## amorphous In-Ga-O with In:Ga = 1:2, O atom (neighbours Ga at 1.85 Å (which has 4 O), Ga at 1.88 Å (4 O), Ga at 1.97 Å (5 O); 2.89 Å from the defect) at interstitial H (charge -1; as H on metal; nearest metals Ga at 1.7 Å, In at 1.9 Å, Ga at 3.0 Å, Ga at 3.3 Å and In at 3.3 Å)
r2SCAN results
remark: such values missed their lab check; a learned potential made the glass; usually not the lowest form at this charge
¹⁷O NMR quadrupolar coupling parameter C_Q: 5.62 MHz
quadrupole asymmetry parameter η: 0.61

## the aqueous cleavage of the Si-O bond of SiF3-OH by H3PO4, 3 further explicit waters, etchant at 1 mol/L, associative path
ωB97M-V/SMD//B3LYP-D4 results
remark: this method missed its lab check
electronic energy of TS2 (H transfer) relative to the separated reactants: -34.7 kJ mol⁻¹
electronic energy of the product complex relative to the isolated reactants: -24.0 kJ mol⁻¹

## a-InGaZnO (In:Ga:Zn = 5:1:6), O atom (bonded to 2 In and 2 Zn; 3.65 Å from the defect) at interstitial H (charge -1; as H on metal; nearest metals Zn at 1.7 Å, Zn at 1.9 Å, In at 2.3 Å, Zn at 2.5 Å and Zn at 3.1 Å)
HSE06 on r2SCAN geometries results
remark: such values missed their lab check; a learned potential made the glass; usually not the lowest form at this charge; includes a lasting rearrangement of the glass
¹⁷O NMR quadrupolar coupling parameter C_Q: -2.41 MHz

## β-Ga2O3 in C2/m, K on Ga's site, charge +1, spin 3/2, on the Ga site with 4 O at a mean 1.84 Å, about C1 symmetry, nucleus: O with 2 Ga at 1.86 to 1.88 Å and 1 K at 2.31 Å, 3.84 Å from the atom with the most spin
DD-PBE0 on HSE06 geometries results
remark: a lower, rearranged state exists; the sign means little, as η is near 1
CQ(¹⁷O): 11.1 MHz

## gas-phase dissociative ionization Mg(OH)(Me-amd) + e⁻ → Mg(OH)⁺ + Me-amd + 2 e⁻, Me-amd: N,N'-dimethylacetamidinato
ωB97M-V//ωB97X-D3(BJ) results
remark: not checked against measurements
0 K thermochemical limit for the reaction: 11.69 eV

## bixbyite In2O3, Y replacing In, on the In site with 6 O neighbours at a mean 2.19 Å, net spin 1 μB at charge +1 and 0 μB at charge 0
DD-r2SCAN results
remark: such values missed their lab check
effective vibrational energy ħΩ of the charge +1 state along the +1/0 configuration coordinate: 26 meV
reorganisation energy λ for q = 0, starting at the q = +1 equilibrium geometry: 1.35 eV
dimensionless Huang–Rhys coupling constant S for the defect relaxing in charge state 0 from its charge +1 geometry: 37
effective vibrational energy ħΩ of the charge 0 state along the +1/0 configuration coordinate: 33 meV
PL FWHM (0 K, electron capture, initial charge +1): 0.53 eV

## porous organosilicate glass (SiCOH) with two methyl groups to three Si (modelled as Si27C18O45H54), reaction Si-CH3 + H2S → Si-SH + CH4 of one molecule with one Si-CH3 bond, at one 1.84 Å bond picked for a low transition state, with the attacked Si bonded to 3 O and 1 C, and the leaving C to 3 H and 1 Si at angles of 111°, 111° and 112° to the bond
PBE0-D3(BJ) on r2SCAN+rVV10 geometries results
remark: not checked against measurements; the glass is a bond-switching model
energy of the molecular precursor state relative to the gas-phase molecule plus the empty glass: -0.36 eV

## tetragonal (P42/nmc) Hf0.5Zr0.5O2 with Sr on 3.12% of the cation sites and compensating vacancies on 1.56% of the O sites, clamped to the polar phase's (111) plane at +3% biaxial strain, in its own lowest orientation, one quasi-random Zr16Hf15SrO63 cell
LDA results
remark: the same calculation in r2SCAN+rVV10 missed its lab check; the tetragonal cell is distorted, and is tetragonal only on average
energy relative to the polar orthorhombic Pca2_1 film: -6.3 meV per formula unit

## splitting of SiIN(CH3)2* into N(CH3)2* + SiI* on the mixed silicon/titanium-terminated Ti5Si3(0001) surface
RPBE//rev-vdW-DF2 results
remark: the program warned about an electronic state
ETS − EIS, with the adsorbed reactant as initial state: 1.09 eV

## gaseous AgBr, name: silver monobromide
binary-encounter-Bethe (BEB) theory on G0W0 levels//ωB97X-D3(BJ) results
remark: not checked against measurements
peak total electron-impact ionisation cross-section: 10.5 Å²
electron energy at which the ionization cross section peaks: 67 eV

## hydroxylated rutile SnO2(110), with 4.7 terminal OH and 4.7 bridging OH per nm², reaction O-H* + O-SnMe3* → (O)2SnMe2* + CH4 (later ligand exchange; following O-H* + SnMe4 → O-SnMe3* + CH4; the grafted Sn is bonded to one O of the surface), 1.29 nm² cell
transition-state theory on r2SCAN+rVV10 results
remark: this method missed its lab check on barriers; sensitive to the slab's thickness
log₁₀ of the first-order rate constant for barrier crossing at 100 °C, in s⁻¹: -1.3
log₁₀ of the first-order rate constant for barrier crossing at 200 °C, in s⁻¹: 1.5
log₁₀ of the first-order rate constant for barrier crossing at 300 °C, in s⁻¹: 3.4
log₁₀ of the first-order rate constant for barrier crossing at 400 °C, in s⁻¹: 4.8

## 4H-SiC, complex formed by Sc replacing Si and O in an interstitial position, 4H polytype, charge +1, C1 but nearly Cs symmetry
PBEsol at r2SCAN's lattice results
remark: the ground state's spin is unsure
O–C bond length at the defect: 1.371 Å

## α-cristobalite SiO2 (101) with a trimethylsiloxy grafting density of 2.4 nm⁻² and a surface OH density of 2.4 nm⁻², F atom (in C4F6; bonded to C; F-C 1.38 Å; one of 3 alike) of reacted hexafluorobutadiene (turned into C5H3F6 (with CH3 from the slab, on Si)), coverage 0.61 per nm²
r2SCAN ΔSCF on r2SCAN+rVV10 geometries results
remark: not checked against measurements; one of several forms of this termination; other products may be lower
ΔBE F 1s vs. gaseous C4F6 reference averaged over 6 F atoms bonded to C: -2.75 eV
F 1s initial-state CLS relative to the F bonded to C in the free C4F6 molecule, mean of 6 such atoms: -1.81 eV
ΔBE_final(F 1s) vs. F bonded to C in gas-phase C4F6, averaged over 6 atoms of this kind: -0.94 eV

## elementary step CH3CH2OH* ⟶ CH2CH2OH* + H* on a Ru(0001) surface precovered with 1,5-cyclooctadiene at 1.3 nm⁻², 1.59 nm² cell, cod: 1,5-cyclooctadiene
harmonic transition-state theory on r2SCAN+rVV10//rev-vdW-DF2 results
remark: the same calculation in rev-vdW-DF2 missed its lab check on clean surfaces' barriers; any barrier to entering the layer is left out
log10(reaction probability per collision from the gas) at 300 °C, site blocking by the layer ignored: -1.9

## bare Si0.5Ge0.5(100), with buckled dimers (p(2×2)), Cl atom (bonded to Ge of the surface) of reacted ClF3 (split into Cl (on Ge) and 3 × F (on Si)), coverage 0.82 per nm²
r2SCAN+rVV10 results
remark: one random arrangement of the alloy; other products may be lower
d(Cl–Ge_surf): 2.17 Å
z − z(top heavy atom of the adsorbate-free surface): 1.6 Å

## the reaction Mo(CH2CHCH2)Cp(CO)* → Mo(CH2CHCH2)(CO)* + (Cp)* on Mo(111)
harmonic transition-state theory on r2SCAN+rVV10//rev-vdW-DF2 results
remark: the same calculation in rev-vdW-DF2 missed its lab check on barriers; an adsorbate's ring lies on the surface, and has nearly left its metal; DFT didn't follow the whole path
decadic logarithm of the forward rate coefficient in s⁻¹ at 200 °C: 9.1
decadic logarithm of the forward rate coefficient in s⁻¹ at 300 °C: 9.9
decadic logarithm of the forward rate coefficient in s⁻¹ at 400 °C: 10.5

## gaseous BH3(PH3), name: trihydrido(phosphine)boron
binary-encounter-Bethe (BEB) theory on G0W0 levels//ωB97X-D3(BJ) results
remark: this method missed its lab check
peak total electron-impact ionisation cross-section: 8.36 Å²

## Zn/Sb co-substituted anatase TiO2 with 4 Zn and 8 Sb on the Ti sublattice per 12 f.u., lowest arrangement found, stress-free, space group Cm, the ideal anatase cell's axes a ≤ b
PBEsol results
remark: not checked against measurements; includes local shifts around the defects
ionic contribution to the polarization based on formal charges: 2.1 μC/cm2

## t-phase Hf0.5Zr0.5O2 (P42/nmc) with 6.25% Ca (cation-site basis) and 3.12% compensating O vacancies (O-site basis), clamped to the polar phase's (001) plane at 0% biaxial strain, in its own lowest orientation, one quasi-random Hf15Zr15Ca2O62 cell
r2SCAN+rVV10 results
remark: the tetragonal cell is distorted, and is tetragonal only on average
Bader charge of Hf (average): 2.73 e

## 6-atom Fe nanocluster on a single-layer 1T-HfS2 nanosheet, lowest form found, unreacted with the surface
PBEsol results
remark: the same calculation in r2SCAN+rVV10 missed its lab check; rests on an intact structure that is metastable against reacting with the surface
binding energy per atom relative to isolated adatoms (positive = bound): -0.34 eV
single-atom removal energy, referenced to an isolated adatom on the surface: -0.11 eV
excess energy per atom relative to the bulk metal: 1.33 eV
per-atom atomisation energy of the adsorbed cluster into gas-phase atoms, leaving the clean slab: 4.33 eV
energy cost of dividing into two surface-bound clusters with 4 and 2 atoms: -0.06 eV
energy cost of dividing into two surface-bound clusters with 3 and 3 atoms: -0.21 eV

## monoclinic HfO2, complex formed by Y replacing Hf and Zr replacing Hf, charge 0, spin 1/2, about C1 symmetry, nucleus: Hf with 7 O at 2.04 to 2.21 Å, 2.14 Å from the atom with the most spin
HSE06 results
remark: the isotropic part lacks core polarization
¹⁷⁷Hf principal hyperfine coupling constant (smallest in magnitude): -16.7 MHz
¹⁷⁷Hf A-tensor eigenvalue of intermediate magnitude: -17.7 MHz
hafnium-177 hyperfine interaction tensor eigenvalue farthest from zero: -19.5 MHz

## cubic ordered Mg0.75Cd0.25Te in P-43m, Na replacing Cd, an ordered alloy, with the pure elements as reservoirs
HSE06 results
remark: a lower state may be missing; not checked against measurements
formation energy for EF in the middle of the band gap: 0.00 eV
ground-state defect charge for EF − EV = Eg/2: -1 e
E_f(q = +1, EF = E_VBM): 0.95 eV
E_f(q = -1, EF = E_VBM): 1.37 eV

## amorphous Ta2O5 with 4.7 OH groups/nm², N atom (bonded to 2 H and C, and to Ta of the surface) of intact adsorbed aniline, coverage 0.79 per nm²
r2SCAN ΔSCF on r2SCAN+rVV10 geometries results
remark: not checked against measurements; one small patch, and a learned potential made the glass; the surface is metastable, as it has a lower form
N 1s binding energy shift relative to N bonded to 2 H and C in gas-phase aniline: -0.44 eV
initial-state part of the N 1s shift (relative to N bonded to 2 H and C in gaseous aniline): 0.96 eV
final-state (screening) part of the N 1s shift (relative to N bonded to 2 H and C in gaseous aniline): -1.40 eV

## cubic ZrC in Fm-3m, cobalt impurity atoms dissolved, rich limits set by the pure elements or spontaneous vacancies, ignoring other compounds
optB86b-vdW on r2SCAN geometries results
remark: not checked against measurements
Q_int (equilibrium, Zr-rich, from the most stable site): 2.46 eV
Q_int (equilibrium, C-rich, from the most stable site): 2.09 eV

## orthorhombic Ni2Si in Pnma, Fe replacing Si
PBEsol on r2SCAN geometries results
remark: not checked against measurements
solution energy of Fe relative to bulk Fe and bulk Si: 1.98 eV

## zircon-type ZrSiO4, complex formed by P replacing Si and a vacancy on the Zr sublattice, charge 0, spin 1/2, about C1 symmetry, nucleus: O with 1 Si at 1.63 Å and 2 Zr at 2.13 to 2.33 Å, 2.76 Å from the atom with the most spin
r2SCAN on HSE06 geometries results
remark: this charge is never the stable one
∫(ρ↑ − ρ↓) dV over the atom's Voronoi cell: 0.040 electrons

## amorphous In-Ga-Zn oxide (In:Ga:Zn = 2:1:1), Ga atom (bonded to 4 O; 3.46 Å from the defect) at interstitial H (charge -1; as H on metal; nearest metals In at 1.8 Å, Ga at 1.9 Å, Ga at 2.7 Å, Ga at 3.2 Å and In at 3.2 Å)
LAK on r2SCAN geometries results
remark: such values missed their lab check; a learned potential made the glass; the structure isn't a minimum in HSE06; usually not the lowest form at this charge; includes a lasting rearrangement of the glass; the sign means little, as η is near 1
⁷¹Ga C_Q: -21.5 MHz

## CH2CHCHC adsorbed on Ni/Si-terminated NiSi(010) (axes b < a < c)
rev-vdW-DF2 results
q_ads (Bader): -1.97 e
work function change upon adsorption at one adsorbate per 1.16 nm²: -0.47 eV
maximum harmonic vibrational wavenumber of the adsorbate: 3055 cm⁻¹

## product-side complex on the gas-phase ligand-exchange pathway from RhCl(CO)2 + BBr3 to RhBr(CO)2 + BBr2Cl, singlet
PBE0-D3(BJ)//ωB97X-D3(BJ) results
remark: not checked against measurements
relative enthalpy ΔH at 298 K (isolated reactants taken as zero): -138.4 kJ mol⁻¹

## GaAs, complex formed by Ga on the As site and Si replacing As, charge 0, spin 1/2, about C1 symmetry, nucleus: Ga with 1 Ga at 2.39 Å and 3 As at 2.43 to 2.49 Å, 2.39 Å from the atom with the most spin
HSE06 results
remark: sensitive to the k-mesh; rough, as it's sensitive to the k-mesh; the isotropic part lacks core polarization
Fermi contact term for ⁶⁹Ga: -68.6 MHz
⁶⁹Ga anisotropic hyperfine parameter b (A∥ = a + 2b): -1.09 MHz

## an extra La atom in amorphous La2Si2O7, charge +3, mean over cells
r2SCAN results
remark: a learned potential made the glass
Bader charge of La at the start of migration: 2.22 e
total spin moment at the initial state (IS) of the hop: 0.0 Bohr magnetons
shortest interatomic distance to La in the initial state of migration: 2.26 Å
initial-state strain energy of the glass matrix for migration: 5.89 eV

## clean AlAs(110), reaction As(CH3)3(g) → As(CH3)2* + CH3* (dissociative adsorption; As(CH3)2 goes to the As atom and CH3 to the Al atom) at two bonded surface atoms (bare Al and bare As), 1.36 nm² cell
HSE06-D3(BJ)//r2SCAN+rVV10 results
remark: not checked against measurements
initial-state adsorption energy ΔE_ads (negative if energetically favourable): -1.60 eV
product energy relative to the isolated reactants: -1.41 eV